{"compound": "monoclinic HfO2", "space_group": "P21/c", "system": "Br on O's site, on the O site with 3 Hf neighbours at a mean 2.08 Å, net spin 0 μB at charge +1 and 1 μB at charge 0", "method": "DD-r2SCAN", "(+/0) thermodynamic transition level above the valence band edge [eV]": 5.74, "(+/0) thermodynamic transition level below the conduction band edge [eV]": 0.84}
{"compound": "4H-SiC", "space_group": "P6₃mc, #186", "system": "Mg_Si, site 2a, first coordination shell 4 × C, average site–C distance 1.88 Å", "method": "DD-RSH-CAM", "(+/0) thermodynamic transition level above the valence band edge [eV]": 0.46, "(+/0) thermodynamic transition level below the conduction band edge [eV]": 2.88}
{"compound": "α-Al₂O₃", "system": "Cr_Al, total magnetic moment 2 μB for q = +1 and 3 μB for q = 0", "method": "r2SCAN meta-GGA", "remark": "this method missed its lab check", "(+/0) thermodynamic transition level above the valence band edge [eV]": 1.10, "(+/0) thermodynamic transition level below the conduction band edge [eV]": 6.06}
{"compound": "HfSiO4", "space_group": "I41/amd", "system": "interstitial Zn", "method": "r2SCAN with HSE06 band edges", "remark": "a lower state may be missing; the host's gap may be too narrow; the carriers probably lie mostly on the host's atoms", "(2+/0) thermodynamic transition level above the valence band edge [eV]": 5.10, "(2+/0) thermodynamic transition level below the conduction band edge [eV]": 2.15, "(0/2-) thermodynamic transition level above the valence band edge [eV]": 5.96, "(0/2-) thermodynamic transition level below the conduction band edge [eV]": 1.28}
{"compound": "m-ZrO₂", "system": "Ru_Zr, total magnetic moment 0 μB for q = -2 and 1 μB for q = -3", "method": "DD-r2SCAN", "remark": "one charge is never the lowest (negative U)", "(2-/3-) thermodynamic transition level above the valence band edge [eV]": 5.37, "(2-/3-) thermodynamic transition level below the conduction band edge [eV]": 0.64}
{"compound": "adsorbed Ti adatom on a free-standing single puckered layer of SnS", "method": "dielectric-dependent range-separated hybrid r2SCAN", "remark": "the same atoms are lower as another defect; such values missed their lab check", "(+/-) thermodynamic transition level above the valence band edge [eV]": 1.61, "(+/-) thermodynamic transition level below the conduction band edge [eV]": 1.47, "ε(+1/-1) vs. vacuum [eV]": -4.06}
{"compound": "cubic Sc₂O₃", "system": "Mo_Sc, site 8a, first coordination shell 6 × O, average site–O distance 2.12 Å", "method": "DD-RSH-CAM", "remark": "less sure for a partly filled d or f shell; the host's gap may be too wide", "(0/-) thermodynamic transition level above the valence band edge [eV]": 6.54, "(0/-) thermodynamic transition level below the conduction band edge [eV]": 0.74}
{"compound": "hexagonal La2O3", "space_group": "P-3m1", "system": "vacancy of O, on the O site with 6 La neighbours at a mean 2.73 Å, net spin 1 μB at charge +1 and 0 μB at charge 0", "method": "r2SCAN meta-GGA", "remark": "this method missed its lab check", "(+/0) thermodynamic transition level above the valence band edge [eV]": 3.49, "(+/0) thermodynamic transition level below the conduction band edge [eV]": 0.74}
{"compound": "α-Ga₂O₃", "system": "Al_Ga", "method": "DD-RSH-CAM", "remark": "a charge may not be stable; the carriers may be the host's own; the host's gap may be too wide", "(2+/+) thermodynamic transition level above the valence band edge [eV]": 1.37, "(2+/+) thermodynamic transition level below the conduction band edge [eV]": 4.53}
{"compound": "Mo-site Re in free-standing 2H-MoSe₂ single layer", "method": "r2SCAN+rVV10", "remark": "such values missed their lab check", "(+/0) thermodynamic transition level above the valence band edge [eV]": 1.05, "(+/0) thermodynamic transition level below the conduction band edge [eV]": 0.52, "ε(+1/0) vs. vacuum [eV]": -4.53, "(0/-) thermodynamic transition level above the valence band edge [eV]": 1.79, "(0/-) thermodynamic transition level below the conduction band edge [eV]": -0.22, "ε(0/-1) vs. vacuum [eV]": -3.79}
{"compound": "bixbyite Y₂O₃", "system": "Ruᵢ", "method": "G0W0@r2SCAN + r2SCAN relaxation energies", "remark": "a lower state may be missing; less sure for a partly filled d or f shell; an unsure finite-size correction; the host's gap may be too narrow; not converged with the cell's size; not checked against measurements", "(3+/2+) thermodynamic transition level above the valence band edge [eV]": 1.76}
{"compound": "N_Se in free-standing monolayer Janus 2H-MoSSe", "method": "r2SCAN+rVV10", "remark": "such values missed their lab check", "(+/0) thermodynamic transition level above the valence band edge [eV]": -0.09, "(+/0) thermodynamic transition level below the conduction band edge [eV]": 1.76, "ε(+1/0) vs. vacuum [eV]": -5.97, "(0/-) thermodynamic transition level above the valence band edge [eV]": 0.84, "(0/-) thermodynamic transition level below the conduction band edge [eV]": 0.83, "ε(0/-1) vs. vacuum [eV]": -5.04}
{"compound": "Fe_i in amorphous SiO₂", "system": "ground-state site in each structural model, averaged over models", "method": "r2SCAN+rVV10 on r2SCAN geometries", "remark": "not checked against measurements; a learned potential made the glass; inside a band", "(3+/2+) thermodynamic transition level above the valence band edge [eV]": -0.95}
{"compound": "titanium adatom on free-standing single-layer phosphorene", "method": "dielectric-dependent range-separated hybrid r2SCAN", "remark": "depends on the cell's size; the same atoms are lower as another defect; such values missed their lab check", "(0/-) thermodynamic transition level above the valence band edge [eV]": 2.33, "(0/-) thermodynamic transition level below the conduction band edge [eV]": -0.18, "ε(0/-1) vs. vacuum [eV]": -3.43}
{"compound": "2H-WS₂", "space_group": "P6₃/mmc, #194", "system": "Sc_W", "method": "r2SCAN+rVV10 with HSE06 band edges", "remark": "less sure for a partly filled d or f shell; this method missed its lab check", "(0/-) thermodynamic transition level above the valence band edge [eV]": 0.12, "(0/-) thermodynamic transition level below the conduction band edge [eV]": 1.46, "(-/2-) thermodynamic transition level above the valence band edge [eV]": 1.00, "(-/2-) thermodynamic transition level below the conduction band edge [eV]": 0.58}
{"compound": "bromellite (BeO)", "system": "Ruᵢ", "method": "HSE06 hybrid DFT", "remark": "a lower state may be missing; less sure for a partly filled d or f shell; the host's gap may be too narrow; this method missed its lab check", "(0/-) thermodynamic transition level above the valence band edge [eV]": 6.34, "(0/-) thermodynamic transition level below the conduction band edge [eV]": 3.22, "(-/2-) thermodynamic transition level above the valence band edge [eV]": 7.00, "(-/2-) thermodynamic transition level below the conduction band edge [eV]": 2.56, "(2-/4-) thermodynamic transition level above the valence band edge [eV]": 8.43, "(2-/4-) thermodynamic transition level below the conduction band edge [eV]": 1.14}